Q: What does HSE06+D3(BJ) give for an atomically thin sheet of Fe2NiTe2 (Ibam, orthorhombic) (1L) (remark: doubtful: it includes the strain energy of another functional's geometry)?
A: The energy of formation is -0.07 eV per atom.

Task: estimate the HISS+SOC result for the (100) Cs2PbCl2Br2 surface (I4/mmm, tetragonal) (8.4 Å thin film).
Answer: ionization potential 6.15 eV

Task: estimate the r²SCAN result for Ti3VO8 (Immm, orthorhombic).
Answer: lattice constant a 5.908 Å, lattice constant b 6.435 Å, lattice constant c 6.468 Å, density 4.356 g/cm³, mean distance to the nearest neighbour 1.932 Å and shortest distance between two atoms 1.913 Å

Q: What does MS-PBEl give for Nb6SnWS16 (Pm, monoclinic) (remark: doubtful: the average over energy may be far from the value at the Fermi level itself, and can even change the other way)?
A: The density of states within about 0.4 eV of the Fermi level is 0.613 states/eV per atom.

Task: estimate the r²SCAN result for BaAg2Zn2 (Fmmm).
Answer: volume 23.1 Å³ per atom

Task: estimate the r2SCAN+SOC result for the (010) Ta3W2C5 surface (Immm, orthorhombic) (8.8 Å thin film).
Answer: work function 3.85 eV

Q: What does HSE06 give for Cu3InP2O8 (C2/m, monoclinic)?
A: The calculated band gap is 2.38 eV.

Task: estimate the PBEsol result for the (100) MgSO4 surface (I-4, tetragonal) (10.4 Å thin film).
Answer: surface energy 0.42 J/m²

Q: What does r2SCAN+SOC give for the Mg_Nb defect in Nb4O5 (P4_2/nmc, tetragonal) (1-in-16 replacement) (remark: doubtful: it includes the strain energy of another functional's geometry)?
A: The substitution energy is 0.25 eV.

Task: estimate the HSE06 result for the (11-20) PtPdNi2 surface (R3m, rhombohedral) (6.7 Å thin film) (remark: doubtful: it includes the strain energy of another functional's geometry).
Answer: surface energy 1.73 J/m²

Q: What does HSE06 give for Al3BP3As (Pmm2, orthorhombic)?
A: The energy of formation is -0.44 eV per atom.

Task: estimate the GW (G₀W₀@PBE) result for the Al_B defect in SrB2PtO6 (R-3, rhombohedral) (1-in-8 replacement).
Answer: calculated widest gap near the Fermi level 3.841 eV and calculated gap between filled and empty levels 3.841 eV

Q: What does r²SCAN give for the (010) CsLiCdO2 surface (P-1, triclinic) (22.5 Å thin film)?
A: The ionization potential is 3.77 eV.

Task: estimate the LDA result for Ag3TeSe3F (R3m).
Answer: calculated band gap 0.48 eV

Q: What does TM give for the In_Hg defect in HgGa2Se3Te (P1, triclinic) (1-in-5 replacement)?
A: The calculated widest gap near the Fermi level is 0.965 eV and the calculated gap between filled and empty levels is 0.000 eV.

Task: estimate the rVV10 result for the Te_S defect (site 1 of 2) in Hf2TaS4Se2 (P-3m1, trigonal) (doped with 25% tellurium).
Answer: density of states within about 0.4 eV of the Fermi level 0.370 states/eV per atom

Q: What does r²SCAN give for the (110) surface of TiTa4Mn5 (P4/mmm) (4.3 Å film) (remark: doubtful)?
A: The net moment is 0.82 μB per atom.

Task: estimate the PET-OMAD-S (machine-learned potential) result for the Vac_Pd^0 defect (next to 4 La and 8 Pd) in LaPd6Te2 (Cm, monoclinic) (36 atoms per supercell, pure elements as reference).
Answer: defect formation energy 0.48 eV

Task: estimate the HISS result for the (010) WGeAs surface (C2/m, monoclinic) (8.1 Å thin film).
Answer: calculated band gap 0.00 eV

Q: What does PBEsol give for VPt5Ni6 (Immm, orthorhombic) (remark: without LO-TO splitting)?
A: The top optical phonon is 257 cm⁻¹.

Q: What does HSE06 give for Sr3Mg2Cu2As4 (P-3m1, trigonal)?
A: The energy of formation is -1.02 eV per atom.

Task: estimate the PBEsol result for HfZr2Ru3 (P-3m1, trigonal).
Answer: bulk modulus 203 GPa

Q: What does HSE06+BSE give for an atomically thin sheet of As (P-3m1, trigonal) (1L)?
A: The binding energy of the lowest direct exciton is 0.569 eV and the energy of the lowest bright exciton is 2.163 eV.

Q: What does r²SCAN give for the Vac_Se^0 defect (next to 1 Mn and 2 Sn) in a sheet of MnSnSe4 (36-atom host supercell)?
A: The work function is 5.33 eV.